Simulation summary

DFT-HSE06 run on V_As–2H complex near the Al2O3/As-terminated GaAs(001) interface, 0.7 Å deep in GaAs, interface 1, top As-terminated GaAs(001)/Al2O3 interface (remark: one site in one model; the defect moves or rebonds away from this site; includes a wider rearrangement of the stack; not checked against measurements) finished: binding energy (positive if bound) relative to 2 separate atoms of interstitial H 7.3 Å into the GaAs (Fermi level at the VBM of GaAs) = 3.00 eV